Compound & System & Method & Remark & Result \\
\hline
amorphous In-Ga-Zn-O (In:Ga:Zn = 1:3:6) & O atom (bonded to 1 In and 3 Zn; 3.50 Å from the defect) at an O vacancy (charge +2; the missing O was bonded to 1 Ga and 3 Zn; nearest metals Zn at 2.0 Å, Zn at 2.1 Å, Zn at 2.1 Å, Ga at 2.5 Å and Zn at 3.2 Å) & LAK on r2SCAN geometries & such values missed their lab check; a learned potential made the glass & C_Q(¹⁷O) 1.48 MHz \\
amorphous In-Zn oxide (In:Zn = 2:1) & O atom (bonded to 1 In and 3 Zn; 3.56 Å from the defect) at interstitial H (charge -1; as H on metal; nearest metals Zn at 1.7 Å, In at 1.9 Å, Zn at 2.8 Å, Zn at 3.0 Å and Zn at 3.4 Å) & LAK on r2SCAN geometries & such values missed their lab check; a learned potential made the glass; usually not the lowest form at this charge; includes a lasting rearrangement of the glass & C_Q(¹⁷O) 3.12 MHz \\
amorphous In-Ga-O with In:Ga = 1:1 & O atom (bonded to 1 In and 2 Ga; 3.27 Å from the defect) at an O vacancy with one H 2.1 Å away (charge -1; as H on metal; the missing O was bonded to 3 Ga; the metals nearest to the vacant site are Ga at 1.7 Å, In at 1.7 Å, Ga at 2.7 Å, Ga at 3.3 Å and Ga at 3.4 Å) & HSE06 on r2SCAN geometries & such values missed their lab check; a learned potential made the glass; metals trap two of the electrons, and in HSE06 such forms are almost never as stable as charge +1; includes a lasting rearrangement of the glass & C_Q(¹⁷O) 5.01 MHz \\
amorphous In-Ga-Zn-O (In:Ga:Zn = 2:3:1) & O atom (bonded to 2 In, 1 Ga and 1 Zn; 3.79 Å from the defect) at interstitial H (charge -1; as H on metal; nearest metals Ga at 1.9 Å, In at 1.9 Å, Ga at 3.0 Å, Ga at 3.2 Å and Ga at 3.3 Å) & r2SCAN & such values missed their lab check; a learned potential made the glass; usually not the lowest form at this charge & C_Q(¹⁷O) 1.57 MHz; asymmetry η_Q of the quadrupole coupling tensor 0.43 \\
amorphous In-Ga oxide (In:Ga = 3:1) & O atom (bonded to 2 In and 1 Ga; to 3 In and 1 Ga without the defect; 2.11 Å from the defect) at interstitial H (charge +1; as a hydroxyl; nearest metals Ga at 2.5 Å, In at 2.5 Å, In at 2.6 Å, In at 2.6 Å and In at 3.1 Å) & HSE06 on r2SCAN geometries & such values missed their lab check; a learned potential made the glass & C_Q(¹⁷O) 3.82 MHz \\
amorphous In-Ga-O with In:Ga = 2:1 & O atom (bonded to 3 In and 1 Ga; 2.76 Å from the defect) at an O vacancy (charge 0; the missing O was bonded to 1 In and 2 Ga; nearest metals Ga at 1.7 Å, Ga at 2.0 Å, In at 2.4 Å, In at 2.9 Å and Ga at 3.7 Å) & HSE06 on r2SCAN geometries & such values missed their lab check; a learned potential made the glass; it may ionize in a larger cell & C_Q(¹⁷O) -2.65 MHz \\
amorphous In-Ga-Zn-O (In:Ga:Zn = 5:1:6) & O atom (bonded to 1 In and 3 Zn; 2.86 Å from the defect) at an O vacancy with one H 2.4 Å away (charge -1; as H on metal; the missing O was bonded to 1 In and 2 Zn; the metals nearest to the vacant site are Zn at 1.5 Å, Zn at 1.6 Å, In at 2.4 Å, Zn at 2.8 Å and Zn at 2.9 Å) & HSE06 on r2SCAN geometries & such values missed their lab check; a learned potential made the glass; it may ionize in a larger cell; metals trap two of the electrons, and in HSE06 such forms are almost never as stable as charge +1 & C_Q(¹⁷O) 0.91 MHz \\
amorphous In-Ga-Zn-O (In:Ga:Zn = 1:1:2) & O atom (bonded to 3 In and 1 Zn; 3.96 Å from the defect) at an O vacancy with one H 3.7 Å away (charge -1; as H on metal; the missing O was bonded to 2 Ga and 1 Zn; the metals nearest to the vacant site are Zn at 1.4 Å, In at 1.9 Å, Zn at 2.3 Å, Ga at 3.0 Å and Zn at 3.3 Å) & r2SCAN & such values missed their lab check; a learned potential made the glass; metals trap two of the electrons, and in HSE06 such forms are almost never as stable as charge +1 & C_Q(¹⁷O) -1.73 MHz; asymmetry η_Q of the quadrupole coupling tensor 0.88 \\
amorphous Ga-Zn oxide (Ga:Zn = 5:1) & O atom (bonded to 3 Ga and 1 Zn at 1.90 to 2.29 Å), defect-free, quenched sample 7 & LAK on r2SCAN geometries & such values missed their lab check; a learned potential made the glass & C_Q(¹⁷O) -3.52 MHz \\
amorphous InGaZnO4 quenched at 3 K/ps & O atom (bonded to 2 In, 1 Ga and 1 Zn at 1.88 to 2.25 Å), quenched sample no. 6, free of defects & LAK on r2SCAN geometries & such values missed their lab check; a learned potential made the glass & C_Q(¹⁷O) -2.34 MHz \\
amorphous In-Ga-Zn-O (In:Ga:Zn = 1:3:2) & O atom (bonded to 2 Ga and 1 Zn; 2.81 Å from the defect) at interstitial H (charge +1; as a hydroxyl; nearest metals Zn at 2.4 Å, In at 2.5 Å, Zn at 2.6 Å, Ga at 2.8 Å and Zn at 3.5 Å) & LAK on r2SCAN geometries & such values missed their lab check; a learned potential made the glass & C_Q(¹⁷O) 5.05 MHz \\
amorphous In-Ga-Zn-O (In:Ga:Zn = 2:1:2) & O atom (bonded to 1 In, 1 Ga and 2 Zn; 2.92 Å from the defect) at an O vacancy holding one H (charge -1; as H on metal; the missing O was bonded to 3 In and 1 Zn; nearest metals In at 1.8 Å, In at 2.2 Å, Zn at 2.2 Å, In at 2.3 Å and Zn at 3.7 Å) & HSE06 on r2SCAN geometries & such values missed their lab check; a learned potential made the glass; it may ionize in a larger cell; metals trap two of the electrons, and in HSE06 such forms are almost never as stable as charge +1 & C_Q(¹⁷O) -3.05 MHz \\
amorphous Ga-Zn-O with Ga:Zn = 1:5 & O atom (bonded to 1 Ga and 3 Zn; 2.63 Å from the defect) at an O vacancy with one H 2.1 Å away (charge -1; as H on metal; the missing O was bonded to 1 Ga and 2 Zn; the metals nearest to the vacant site are Ga at 1.4 Å, Zn at 1.7 Å, Zn at 1.7 Å, Zn at 2.9 Å and Ga at 3.2 Å) & LAK on r2SCAN geometries & such values missed their lab check; a learned potential made the glass; metals trap two of the electrons, and in HSE06 such forms are almost never as stable as charge +1 & C_Q(¹⁷O) -3.47 MHz \\
amorphous In-Ga-O with In:Ga = 1:5 & O atom (bonded to 1 In and 3 Ga at 1.92 to 2.17 Å), quenched sample no. 7, free of defects & LAK on r2SCAN geometries & such values missed their lab check; a learned potential made the glass & C_Q(¹⁷O) 3.05 MHz \\
amorphous In-Ga-Zn-O (In:Ga:Zn = 2:1:3) & O atom (bonded to 2 In, 1 Ga and 1 Zn at 1.84 to 2.39 Å), quenched sample no. 7, free of defects & r2SCAN with semicore states & such values missed their lab check; a learned potential made the glass & C_Q(¹⁷O) -3.82 MHz \\
amorphous Ga-Zn-O with Ga:Zn = 1:1 & O atom (bonded to 1 Ga and 2 Zn; 2.69 Å from the defect) at an O vacancy (charge +2; the missing O was bonded to 2 Ga and 1 Zn; nearest metals Ga at 1.6 Å, Ga at 2.0 Å, Zn at 2.0 Å, Zn at 3.0 Å and Zn at 3.4 Å) & HSE06 on r2SCAN geometries & such values missed their lab check; a learned potential made the glass; includes a lasting rearrangement of the glass & C_Q(¹⁷O) 5.27 MHz \\